Simulation summary

formula & case & theory & remark & result \\
\hline
surface reaction Al(CH$_2$CHCH$_2$)(C$_2$H$_5$)_ads → Al(CH$_2$CHCH$_2$)_ads + C$_2$H$_5$_ads at the Al/Rh-terminated (110) surface of RhAl & - & harmonic transition-state theory on r²SCAN+rVV10//rev-vdW-DF2 & the same calculation in rev-vdW-DF2 missed its lab check on barriers; the path may not begin at the reactant's pose & lg(k$_{rev}$/s⁻¹) at 300 °C, site-normalised, unit coverages 9.4 \\
reaction MoH2Cp2* + H* → MoH2(Cp)* + CpH* on Mo(110) & - & harmonic transition-state theory on RPBE//rev-vdW-DF2 & the saddle is only one stage's, and another may be higher; DFT didn't follow the whole path & lg(k$_{rev}$/s⁻¹) at 300 °C, site-normalised, unit coverages -0.1 \\
reaction Rh(MeCp)(chd)* → Rh(MeCp)* + chd* on Rh(111) & chd: 1,3-cyclohexadiene & harmonic transition-state theory on RPBE//rev-vdW-DF2 & the saddle is mainly another motion than the bond's breaking & lg(k$_{rev}$/s⁻¹) at 300 °C, site-normalised, unit coverages -10.4; log10 of the reaction probability per gas-surface collision at 300 °C -18.3 \\
HI(a) + F(a) → HF(a) + I(a) on Ru(0001) & - & harmonic transition-state theory on RPBE//rev-vdW-DF2 & - & lg(k$_{rev}$/s⁻¹) at 300 °C, site-normalised, unit coverages -1.2 \\
reaction Sc(Cp)* → Sc(cyclo[CCHCHCHCH])* + H* on Al/Sc-terminated Al3Sc(111) precovered with 13.8 Al per nm² & 1.16 nm² surface supercell & harmonic transition-state theory on r²SCAN+rVV10//rev-vdW-DF2 & the same calculation in rev-vdW-DF2 missed its lab check on clean surfaces' barriers; the surface itself rearranges & lg(k$_{rev}$/s⁻¹) at 300 °C, site-normalised, unit coverages 3.2 \\
SiI$_3$OCH$_3$_ads → SiI$_2$OCH$_3$_ads + I_ads on silicon-terminated TaSi$_2$(10$\bar{1}$2) & - & harmonic transition-state theory on rev-vdW-DF2 & this method missed its lab check on barriers; the surface itself rearranges & lg(k$_{rev}$/s⁻¹) at 300 °C, site-normalised, unit coverages -4.4 \\
reaction Al(acac)I2* → Al(acac)I* + I* on Al-terminated θ-CuAl2(001) & acac: acetylacetonate & harmonic transition-state theory on optB88-vdW//rev-vdW-DF2 & the same calculation in rev-vdW-DF2 missed its lab check on barriers; the surface itself rearranges & lg(k$_{rev}$/s⁻¹) at 300 °C, site-normalised, unit coverages 9.7 \\
SiH$_3$SiH$_2$SiH$_2$(ads) → SiH$_2$SiH$_2$(ads) + SiH$_3$(ads) on Mo$_5$Si$_3$(110) with Si termination & - & harmonic transition-state theory on rev-vdW-DF2 & this method missed its lab check on barriers & lg(k$_{rev}$/s⁻¹) at 300 °C, site-normalised, unit coverages 1.0 \\
the reaction Si3H8* → SiH3SiHSiH3* + H* on Si-terminated tetragonal MoSi2(112) & - & harmonic transition-state theory on RPBE//rev-vdW-DF2 & - & lg(k$_{rev}$/s⁻¹) at 300 °C, site-normalised, unit coverages -1.5; log10 of the reaction probability per gas-surface collision at 300 °C -10.4 \\
SiCl$_3$OC(CH$_3$)(CHC(CH$_3$)(O))(ads) → acac(ads) + SiCl$_3$(ads) on NiSi(111) (Ni/Si-terminated) & acac: acetylacetonate & harmonic transition-state theory on r²SCAN+rVV10//rev-vdW-DF2 & the same calculation in rev-vdW-DF2 missed its lab check on barriers; only an estimate, as no saddle converged & lg(k$_{rev}$/s⁻¹) at 300 °C, site-normalised, unit coverages -6.2; log10 of the reaction probability per gas-surface collision at 300 °C 0.0 \\
the reaction SiH2Cl2* → SiHCl2* + H* on Si-terminated tetragonal WSi2(112) & - & harmonic transition-state theory on RPBE//rev-vdW-DF2 & - & lg(k$_{rev}$/s⁻¹) at 300 °C, site-normalised, unit coverages -0.2; log10 of the reaction probability per gas-surface collision at 300 °C -7.8 \\
surface step WHCl$_5$* + H* → WCl$_5$* + H$_2$* on the (110) face of tungsten & - & harmonic transition-state theory on r²SCAN+rVV10//rev-vdW-DF2 & the same calculation in rev-vdW-DF2 missed its lab check on barriers; only an estimate, as no saddle converged & lg(k$_{rev}$/s⁻¹) at 300 °C, site-normalised, unit coverages -5.3 \\
surface step IrCl(CO)$_3$* + Zn* → Ir(CO)$_3$* + ZnCl* on the (111) face of iridium & - & harmonic transition-state theory on r²SCAN+rVV10//rev-vdW-DF2 & the same calculation in rev-vdW-DF2 missed its lab check on barriers & lg(k$_{rev}$/s⁻¹) at 300 °C, site-normalised, unit coverages 8.7 \\
the reaction SiClF3* → SiClF2* + F* on Si-terminated C49-TiSi2(021) (axes a < c < b) & - & harmonic transition-state theory on RPBE//rev-vdW-DF2 & DFT didn't follow the whole path & lg(k$_{rev}$/s⁻¹) at 300 °C, site-normalised, unit coverages 3.9; log10 of the reaction probability per gas-surface collision at 300 °C -12.6 \\
SiCl$_3$N(CH$_3$)$_2$_ads → SiCl$_2$N(CH$_3$)$_2$_ads + Cl_ads on silicon-terminated Mo$_3$Si(110) & - & harmonic transition-state theory on RPBE//rev-vdW-DF2 & - & lg(k$_{rev}$/s⁻¹) at 300 °C, site-normalised, unit coverages -1.1; log10 of the reaction probability per gas-surface collision at 300 °C -17.2 \\
NbBr$_2$* + H* -> NbBr* + HBr* step on the Si-terminated NbSi$_2$(10$\bar{1}$2) slab & - & harmonic transition-state theory on r²SCAN+rVV10//rev-vdW-DF2 & the same calculation in rev-vdW-DF2 missed its lab check on barriers & lg(k$_{rev}$/s⁻¹) at 300 °C, site-normalised, unit coverages 11.9 \\
loss of one I atom from adsorbed AlFI$_3$ to the Al/Ir-terminated IrAl(110) surface, leaving AlFI$_2$* and I* & - & harmonic transition-state theory on rev-vdW-DF2 & this method missed its lab check on barriers; the saddle has no imaginary mode on a rigid slab; the barrier may be too low, as DFT didn't follow the whole path & lg(k$_{rev}$/s⁻¹) at 300 °C, site-normalised, unit coverages 7.1 \\
adsorbed Si$_2$H$_6$ + adsorbed Cl → adsorbed SiH$_3$SiH$_2$ + adsorbed HCl on Ru/Si-terminated CsCl-type RuSi(110) & - & harmonic transition-state theory on optB88-vdW//rev-vdW-DF2 & the same calculation in rev-vdW-DF2 missed its lab check on barriers; a bond is so stretched that an adsorbate may be little more than its pieces & lg(k$_{rev}$/s⁻¹) at 300 °C, site-normalised, unit coverages 12.9 \\
the reaction HfCl2* → HfCl* + Cl* on Hf/N-terminated HfN(100) & - & harmonic transition-state theory on optB88-vdW//rev-vdW-DF2 & the same calculation in rev-vdW-DF2 missed its lab check on barriers; the program warned about an electronic state & lg(k$_{rev}$/s⁻¹) at 300 °C, site-normalised, unit coverages 9.3 \\
the reaction SiHI3* → SiHI2* + I* on Co/Si-terminated CoSi(100) & - & harmonic transition-state theory on optB88-vdW//rev-vdW-DF2 & the same calculation in rev-vdW-DF2 missed its lab check on barriers; the barrier may be too low, as DFT didn't follow the whole path; it probably has a faster way to split & lg(k$_{rev}$/s⁻¹) at 300 °C, site-normalised, unit coverages 6.5; log10 of the reaction probability per gas-surface collision at 300 °C 0.0 \\
CH$_3$NH_ad → CH$_3$N_ad + H_ad on PtSi (011) (Si-terminated, axes b < a < c) & - & harmonic transition-state theory on RPBE//rev-vdW-DF2 & the surface itself rearranges & lg(k$_{rev}$/s⁻¹) at 300 °C, site-normalised, unit coverages 3.3 \\
loss of one H atom from adsorbed AlH$_2$Cl to the Al/Ni-terminated NiAl(110) surface, leaving AlHCl* and H* & - & harmonic transition-state theory on RPBE//rev-vdW-DF2 & - & lg(k$_{rev}$/s⁻¹) at 300 °C, site-normalised, unit coverages 10.3; log10 of the reaction probability per gas-surface collision at 300 °C 0.0 \\
Al(CH$_3$)$_2$* + CoCl$_2$* -> Al(CH$_3$)$_2$Cl* + CoCl* on Al/Co-terminated CoAl (110) & - & harmonic transition-state theory on r²SCAN+rVV10//rev-vdW-DF2 & the same calculation in rev-vdW-DF2 missed its lab check on barriers; the energy of spin polarization is rev-vdW-DF2's; the program warned about an electronic state; the saddle has no imaginary mode on a rigid slab; close to its periodic image, so may depend on the cell's size; may be too high, as its change with spin is borrowed; a lower path, on which other bonds change too, may exist; the barrier may be too low, as DFT didn't follow the whole path; the slab's lower magnetic state isn't used & lg(k$_{rev}$/s⁻¹) at 300 °C, site-normalised, unit coverages 5.5 \\
reaction Al(CH3CH(CH2)CH3)2(CH3)* → Al(CH3CH(CH2)CH3)(CH3)* + CH3CH(CH2)CH3* on Al-terminated γ-TiAl(110) & - & harmonic transition-state theory on RPBE//rev-vdW-DF2 & - & lg(k$_{rev}$/s⁻¹) at 300 °C, site-normalised, unit coverages 7.4; log10 of the reaction probability per gas-surface collision at 300 °C -9.6 \\
dissociation of adsorbed SiBr$_3$N(CH$_3$)$_2$ to adsorbed N(CH$_3$)$_2$ and SiBr$_3$ on Si-terminated TiSi(210) (lattice constants b < c < a) & - & harmonic transition-state theory on RPBE//rev-vdW-DF2 & - & lg(k$_{rev}$/s⁻¹) at 300 °C, site-normalised, unit coverages -7.2; log10 of the reaction probability per gas-surface collision at 300 °C -21.1 \\
reaction Al(C2H5)2* + TiCpCl3* → Al(C2H5)2Cl* + TiCpCl2* on Al-terminated Al3Ti(110) & - & harmonic transition-state theory on RPBE//rev-vdW-DF2 & - & lg(k$_{rev}$/s⁻¹) at 300 °C, site-normalised, unit coverages 4.7 \\